When Ra2CaOsO6 [Fm-3m, #225] is calculated with r2SCAN meta-GGA, the electric field gradient (EFG) V_zz at radium nuclei is -3.22 ×10²¹ V/m², the electric field gradient asymmetry η at the radium nucleus is 0.00, the electric field gradient (EFG) V_zz at calcium nuclei is -0.18 ×10²¹ V/m², the electric field gradient asymmetry η at the calcium nucleus is 0.00, the abs(C_Q) for Ca is 0.175 MHz and the highest-frequency Ca NQR line is 0.038 MHz.